DFT results

BaAg2Ge2 in I4/mmm was studied in OFR2 (remark: doubtful: it includes the strain energy of another functional's geometry), where its ΔE$_{f}$ equals -0.37 eV atom⁻¹.
tetragonal Al$_{4}$Cu$_{2}$CoPt in I4/mmm was studied in PET-OMat-S (machine-learned potential), where its ΔE$_{f}$ equals -0.48 eV atom⁻¹.
SrCu2AsSb in P4/nmm was studied in SevenNet-0 (machine-learned potential), where its ΔE$_{f}$ equals -0.47 eV atom⁻¹.
Within r²SCAN, monoclinic GaZn$_{2}$Ag$_{8}$ in C2/m is found to have a ΔE$_{f}$ of -0.01 eV atom⁻¹.
Within SOGGA, orthorhombic Rh$_{5}$RuY$_{6}$ in Cmmm (remark: doubtful: it includes the strain energy of another functional's geometry) is found to have a ΔE$_{f}$ of -0.67 eV atom⁻¹.
Within SevenNet-0 (machine-learned potential), orthorhombic Co$_{6}$V$_{2}$MnGe$_{3}$ in Immm is found to have a ΔE$_{f}$ of -0.26 eV atom⁻¹.
Within r²SCAN+D3(BJ), tetragonal HgKCsTe in P4$_{2}$22 (remark: doubtful: it includes the strain energy of another functional's geometry) is found to have a ΔE$_{f}$ of -0.91 eV atom⁻¹.
KTlCl4 in I41/a was studied in PET-OMAD-S (machine-learned potential), where its ΔE$_{f}$ equals -1.17 eV atom⁻¹.